Simulation summary

crystal & space group & system & theory & remark & result & measured \\
\hline
GeSi5 & P3m1, No. 156 & neutral interstitial Ge, Ge-rich case, periodic cell with 36 atoms & r2SCAN & doubtful: it includes the strain energy of another functional's geometry & energy of formation 3.6 eV & - \\
corundum-type In2O3 & R-3c & (0001) surface, 4.9 Å film & PBE+rVV10L & - & theoretical smallest direct gap 1.115 eV & bulk In2O3 (Ia-3): band gap 2.7 eV \\
C2Nb2TaW & P3m1, No. 156 & neutral missing C atom (next to 3 Nb and 3 W), 24-atom simulation cell & PBE & - & average displacement of first-nearest-neighbor atoms away from the defect site 0.006 Å; largest displacement of a host atom 0.041 Å & - \\
In2Ga3AlAsP5 & P1 & - & PET-MAD-S 1.6+D3(BJ) (machine-learned potential) & - & longitudinal sound speed in the polycrystalline material 5.418 km s⁻¹; transverse elastic wave velocity in the polycrystal 3.059 km s⁻¹; elastic Debye temperature θD 361.2 K & - \\
Mg3PbSe6Sn2 & C2/m, No. 12 & - & PBE & - & longitudinal sound speed in the polycrystalline material 4.081 km s⁻¹; transverse elastic wave velocity in the polycrystal 2.265 km s⁻¹; elastic Debye temperature θD 257.2 K & - \\
BrSW & F-43m, No. 216 & (001) slab, 15.1-Å-thick slab & PW91 & - & ionisation energy 4.7 eV & - \\
Hf2S2Se4Zr & Cm, No. 8 & isolated sheet, 2-layer & r2SCAN+D3(BJ) & - & theoretical E_gap 1.0 eV & - \\
CNb2O & P-6m2, No. 187 & - & PBE & - & density of states N(E) averaged over approximately EF ± 0.2 eV 0.124 states/eV per atom; VRH shear modulus G 162.6 GPa; Hill-averaged Young's modulus 405.4 GPa; single-crystal elastic constant C11 470.3 GPa; single-crystal elastic constant C12 190.5 GPa; single-crystal elastic constant C13 123.9 GPa & - \\